DFT results

compound, symmetry, system, method, remark, static permittivity, observed
Ca2Zn3O5, No. 160, -, PBEsol, doubtful, 10.0, -
HgMoO4, C2/c, +2.4% biaxial strain in the (100) plane, PBEsol, -, 12.2, -
TiSi3C4, No. 25, "+1% (001) biaxial strain, out-of-plane dimension fixed", PBEsol, -, 15.2, -
Rb4HgP2, No. 166, -, GAM, doubtful, 8.7, -
Lu3InO4F4, P1, -, PBEsol, -, 10.9, -
ordered Rb2Se0.5Te0.5, No. 166, (11-20)-plane biaxial strain: -1.2%, PBEsol, -, 6.1, -
pyrite-type GeN2, -, -, r2SCAN, -, 14.8, -
Sr2ScNbO6, No. 12, sheared by +3.6% between the [001] and [010] axes, PBEsol, -, 43.4, -
T-yttrium niobate, -, (001)-plane biaxial strain: +2.4%, r2SCAN, -, 18.4, -
Sc3LuO6, P3m1, -, PBEsol, -, 25.6, -
scandium fluoride, No. 221, -, LDA, -, 7.9, -
ScAl2N3, No. 44, -, PBEsol, -, 10.5, -
CuAgZnTiS4, No. 82, -, PBEsol, doubtful, 13.8, -
AcAgOSe, P4/nmm, +0.5% biaxial strain in the (110) plane, r2SCAN+D3(BJ), -, 18.5, -
cadmium gallate, No. 227, in the CdIn2O4 lattice, PBEsol, doubtful, 25.6, -
zirconium silicate, No. 141, "+4.5% (110) biaxial strain, out-of-plane dimension fixed", r2SCAN+D3(BJ), -, 17.6, "unstrained ZrSiO4 (zircon, I41/amd): static permittivity = 12 (ceramic, approximate value)"